DFT results

Within r2SCAN+rVV10, the reaction B(CH3)3(g) → B(CH3)2* + CH3* (dissociative adsorption) at two neighbouring rebonded atoms at a step's foot (bare Si and bare Si) on otherwise hydrogen-covered silicon (001)-(2×1) surface with SB steps in the rebonded configuration (lateral cell area of 4.73 nm²) is found to have a formed B-Si bond length in the final state (FS) of 2.03 angstrom and a formed C-Si bond length in the final state (FS) of 1.89 angstrom.
The reaction B2H6(g) → BH3* + BH3(g) (dissociative adsorption; one BH3 stays on the Si atom) at the two atoms of one dimer (bare Si and bare Ge) on otherwise H-covered Si(001)-2×1 (2.36 nm² cell) was studied in r2SCAN+rVV10, where its formed B-Si bond length in the final state (FS) equals 2.12 angstrom.